Simulation summary

Calculations on the reaction O-GeMe3* + O3 → O-GeMe2(OOOMe)* (oxidant's insertion; following O-H* + GeMe4 → O-GeMe3* + CH4; the grafted Ge is bonded to one O of the surface) on α-cristobalite SiO<sub>2</sub>(101) with 4.9 Q3 silanols (single Si-OH) per nm² (surface cell area 1.63 nm²) with r2SCAN+rVV10 yield a length of the new Ge-O bond in the product of 1.82 Å and a length of the new C-O bond in the product of 1.42 Å.
Calculations on the etch step (*Ge)3GeF + H2O(g) + H2O(g) → (*Ge)3Ge(OH) + HF(g) + H2O(g) (H2O replacing F, with a second H2O as the proton's relay) on Ge(111), with one F on each top Ge atom (1.25 nm² cell) with r2SCAN+rVV10 yield a length of the new Ge-O bond in the product of 1.77 Å.